Computed values

PBEsol run on O segregant at the N-terminated Ru(0001)/TiN(111) coincidence interface, area per solute 1.01 nm², supercell with 16:13 surface cells, rotation angle 13.9°, in-plane strains in TiN of 0.3% and 0.3% (remark: not checked against measurements; an idealized interface, with no sites tried inside the TiN) finished: segregation energy at the most stable site, relative to an interstitial site in bulk Ru (negative = favorable segregation) = -1.93 eV
RPBE run on N at the Σ13 (31-40)[0001] STGB in hcp Ru, 1 solute atom per 0.83 nm² (remark: the same calculation in r2SCAN missed its lab check) finished: segregation energy at the most stable site, relative to an interstitial site in bulk Ru (negative = favorable segregation) = -1.39 eV